DFT results

Formula; Symmetry; Functional; Result
6H-perovskite Ba3SmRu2O9; -; r2SCAN shifted to the HSE06 gap; "static refractive index n(0) 2.40; ion-clamped dielectric constant 5.76; n at 589 nm 2.43; double refraction at long wavelengths 0.307; 589 nm birefringence 0.663; direct optical absorption onset E_onset at 1 μm⁻¹ 1.72 eV"
K3Cr(CN)6; P2_1/c, monoclinic; DFT-r2SCAN; "number of electrons in occupied 2p states per N atom 3.6; centroid of the occupied N 2p PDOS (E_VBM = 0) -2.29 eV"
SrAl2As2; R-3m, rhombohedral; r2SCAN+rVV10; "shear modulus G 42.3 GPa; E-modulus 103 GPa; ν 0.22; mass per unit volume 3.94 g/cm³; bulk modulus −V(∂P/∂V) 62.2 GPa; universal elastic anisotropy index 0.69"
SrNiIrSi2; I-4m2; DFT-r2SCAN; "mean net atomic charge of Sr from Bader analysis 1.37 e; mean net atomic charge of Ni from Bader analysis -0.25 e; mean net atomic charge of Ir from Bader analysis -1.91 e; mean net atomic charge of Si from Bader analysis 0.39 e"
Ca2CmSbO6; Pc; DFT-r2SCAN; "electric field gradient Vzz at Sb -2.85 ×10²¹ V/m²; EFG asymmetry parameter η at the Sb site 0.55; size of the Sb NMR quadrupolar coupling CQ 37.4 MHz; maximum antimony nuclear quadrupole resonance (NQR) frequency 10.7 MHz"
HfCo4Cu; F-43m, cubic; DFT-r2SCAN; "real dielectric function ε1(633 nm) -7.5; imaginary dielectric function ε2(633 nm) 19"
Rh3Al; P6_3/mmc, hexagonal; DFT-r2SCAN; Rh–Al nearest-neighbor distance 2.66 Å
Cs3TeO4F; P-43m, cubic; DFT-HSE06; calculated energy band gap 5.09 eV
Fe3Al2Ge; P63/mmc; DFT-r2SCAN; calculated energy band gap 0.00 eV
ye'elimite (Ca4Al6O12(SO4)); I-43m; DFT-r2SCAN; "mean net atomic charge of Ca from Bader analysis 1.64 e; mean net atomic charge of Al from Bader analysis 2.57 e; mean net atomic charge of S from Bader analysis 3.99 e; mean net atomic charge of O from Bader analysis -1.62 e"
BaSrNi4Sn2; P-6m2, hexagonal; DFT-r2SCAN; resistivity × MFP, worst axis 149 ×10⁻¹⁶ Ω m²
BiMnFeAmO6; P2_1, monoclinic; r2SCAN+U; effective hole mass along a direction 2° from the a axis 16 mₑ
Zr2At5Cl; Amm2, orthorhombic; r2SCAN+rVV10; formation enthalpy -1.04 eV per atom
BaTiV2O8; P-3m1, trigonal; DFT-r2SCAN; "ab-plane effective electron mass 1.1 mₑ; electron effective mass along c 3.7 mₑ"
Ag2AlSnS4; I-4; DFT-r2SCAN; "Ag 4d projected DOS at the Fermi level (states/eV per Ag atom) 0.025; Al 3p projected DOS at the Fermi level (states/eV per Al atom) 0.031; Sn 5s projected DOS at the Fermi level (states/eV per Sn atom) 0.34; Sn 5p projected DOS at the Fermi level (states/eV per Sn atom) 0.003; S 3p projected DOS at the Fermi level (states/eV per S atom) 0.18"
La2FePtN; P4/mmm, tetragonal; DFT-r2SCAN; resistivity × MFP, worst axis 24.0 ×10⁻¹⁶ Ω m²